DFT results

r2SCAN gives Pd15Te4 [I-43d] a calculated density of 11.10 g/cm³, an E_hull (compound itself excluded from the hull) of 53 meV per atom, a cohesive energy per atom of 3.91 eV per atom and a DOS at EF of 0.52 per eV per atom. r2SCAN predicts that Ga4O9Sc2 [P63/mcm] has a calculated density of 5.29 g/cm³, an E_hull (compound itself excluded from the hull) of 51 meV per atom and a cohesive energy per atom of 5.63 eV per atom. r2SCAN gives NNaS25Ta4Ti6V3 [P3] a calculated density of 3.72 g/cm³, an E_hull (compound itself excluded from the hull) of 21 meV per atom and a cohesive energy per atom of 5.17 eV per atom. r²SCAN+rVV10 predicts that Er2NiRhSb2 [P-4m2] has a calculated density of 9.55 g/cm³, an E_hull (compound itself excluded from the hull) of 29 meV per atom and a DOS at EF of 0.69 per eV per atom. r²SCAN+U gives Zn11Mn6Fe6O32 [R32] a calculated density of 5.42 g/cm³ and an E_hull (compound itself excluded from the hull) of 17 meV per atom. r2SCAN predicts that SiSe2 [I-42d] has a calculated density of 1.96 g/cm³, an E_hull (compound itself excluded from the hull) of 26 meV per atom and a cohesive energy per atom of 3.74 eV per atom. When SiSe2 (phase not stated) is measured, the density is 3.665 g/cm³ and the cohesive energy is 3.61 eV per atom (heats of formation). r²SCAN+rVV10 predicts that La4N4OY [I4/m] has a calculated density of 6.85 g/cm³, an E_hull (compound itself excluded from the hull) of 43 meV per atom, a cohesive energy per atom of 6.33 eV per atom and a DOS at EF of 0.18 per eV per atom. r2SCAN predicts that AgAlBLiS4 [I-4] has a calculated density of 3.20 g/cm³ and a cohesive energy per atom of 4.14 eV per atom.